Crystal	Space group	Case	Theory	Remark	Result
orthorhombic HfO2	Pca2_1	(F_O + Sc_Hf) complex, charge +1, spin 1/2, on the O site with 3 Hf at a mean 2.10 Å, about C1 symmetry, nucleus: Sc with 6 O at 2.08 to 2.27 Å and 1 F at 2.15 Å, part of the defect, 2.27 Å from the atom with the most spin	r2SCAN on HSE06 geometries	a lower, rearranged state exists; the electron may be partly the host's own	N↑ − N↓ in the atom's Voronoi cell -0.008 electrons
beta-CSi	-	Cu_Si defect, 3C polytype, charge -1, spin 1, about C3v symmetry, nucleus: Si with 4 C at 1.84 to 1.90 Å, 3.13 Å from the atom with the most spin, mean of 3 alike	HSE06	-	N↑ − N↓ in the atom's Voronoi cell 0.001 electrons; s-projected spin magnetization within the atom's PAW sphere -0.002 electrons; p-orbital spin population in the atom's PAW sphere -0.005 electrons; d-projected spin magnetization within the atom's PAW sphere 0.005 electrons